1. hexagonal Ti4GaSnN2 (titanium gallium tin nitride) [P-6m2, #187], on the lattice of Zr4GaSnN2: SCAN+rVV10 theoretical E_gap 0.00 eV
2. SrZnSi [P63/mmc]: GGA-PBEsol average volume per atom 23.1 Å³/atom
3. rhombohedral RbK4AuP2 (rubidium potassium gold phosphide) [R-3m, #166]: GGA-PBEsol elastic stiffness c33 49.72 GPa, elastic stiffness c44 4.21 GPa, Voigt-Reuss-Hill Poisson ratio ν_VRH 0.329, longitudinal sound velocity vl (polycrystalline) 3.071 km s⁻¹, S-wave velocity of the polycrystalline material 1.551 km s⁻¹, Debye temperature (elastic) 166.8 K
4. rhombohedral GeNaSb [R3m, #160]: DFT-LDA theoretical E_gap 0.00 eV
5. monoclinic Pd-Au-Sn compound PdAu4Sn [C2/m, #12], +2.25% biaxial strain in the (010) plane: HSE lowest q = 0 optical phonon frequency ν_opt (minus sign if imaginary) 37.65 cm⁻¹
6. Zr2VFe3 [R-3m], at 4 GPa: MACE-MPA-0 (machine-learned potential) average volume per atom 14.7 Å³/atom
7. orthorhombic germanium monoxide [Imm2, #44], at 4 GPa: DFT-LDA (remark: without LO-TO splitting) top zone-centre optical mode 554 cm⁻¹
8. orthorhombic TiW2MoSi8 (titanium tungsten molybdenum silicide) [Cmmm, #65]: r²SCAN theoretical E_gap 0.00 eV
9. hexagonal WMoVC3 (tungsten molybdenum vanadium carbide) [P-6, #174]: BLYP (remark: doubtful: it includes the strain energy of another functional's geometry) formation energy per atom -0.18 eV atom⁻¹
10. orthorhombic zirconium germanate [Cmmm, #65]: DFT-LDA (remark: doubtful: it includes the strain energy of another functional's geometry) formation energy per atom -2.86 eV atom⁻¹
11. monoclinic Bi2SSb2SeTe4 [Cm, #8], -1% uniaxial strain along [001]: optPBE-vdW strain energy per atom 0.503 meV per atom, uniaxial stress (tension positive) -0.489 GPa
12. PdZn2 [Fm-3m]: WC N(E) within ~0.2 eV of EF 0.312 states/eV per atom, avg. Fermi velocity vF 10.86 10⁵ m/s
13. orthorhombic B4Cl3FSe4 [Amm2, #38]: SevenNet-l3i5+D3(BJ) (machine-learned potential) formation energy per atom -0.64 eV atom⁻¹
14. rhombohedral Sc-Au-In compound Sc2Au3In2 [R-3m, #166]: GGA-PBEsol N(E) within ~0.2 eV of EF 0.562 states/eV per atom, shear modulus (VRH average) 15.84 GPa, Hill Young's modulus EH 44.95 GPa, elastic stiffness c11 134.0 GPa, elastic stiffness c12 79.89 GPa, elastic stiffness c13 74.09 GPa
15. triclinic B2CaS6Si [P1, #1]: vdW-DF3-opt1 formation energy per atom -0.96 eV atom⁻¹
16. monoclinic AsIn6P4Sb [Cm, #8], -3% biaxial strain in the (010) plane: r²SCAN average volume per atom 26.6 Å³/atom
17. cubic Mg-Pd-Ag compound MgPd2Ag [Fm-3m, #225]: PET-OMat-S (machine-learned potential) (remark: without LO-TO splitting) top zone-centre optical mode 236 cm⁻¹
18. Ca2BiNbO6 [R-3]: r²SCAN (remark: doubtful) CBM effective mass 0.92 m₀
19. tetragonal Ca3W2N6 (calcium tungsten nitride) [I4/mmm, #139], -2.4% biaxial strain in the (001) plane: r²SCAN (remark: without LO-TO splitting) top zone-centre optical mode 924 cm⁻¹
20. monoclinic AlGa3S4Te2 [Cm, #8]: PET-OMAD-S (machine-learned potential) S-wave velocity of the polycrystalline material 2.172 km s⁻¹, Debye temperature (elastic) 244.2 K
21. orthorhombic CoITe [Pmmn, #59], +1.6% uniaxial strain along [100]: rVV10 N(E) within ~0.2 eV of EF 0.508 states/eV per atom, strain energy per atom 2.200 meV per atom, uniaxial stress (tension positive) 1.611 GPa
22. KInGe [P-6m2]: r²SCAN ρ 3.847 g/cm³, ⟨dNN⟩ 3.009 Å, length of lattice vector a 4.529 Å, unit-cell parameter c 5.503 Å, mean bond length between the In site and its 3 nearest neighbours 2.615 Å
23. monoclinic Li5VO5 (lithium vanadium oxide) [C2/m, #12]: r²SCAN+D3(BJ)-ATM lowest q = 0 optical phonon frequency ν_opt (minus sign if imaginary) -415.0 cm⁻¹, orientationally averaged electronic relative permittivity εr,∞ 4.768, long-wavelength index of refraction (isotropic average) 2.183
24. monoclinic BrCsH2Sn [Cm, #8]: HSE theoretical E_gap 2.45 eV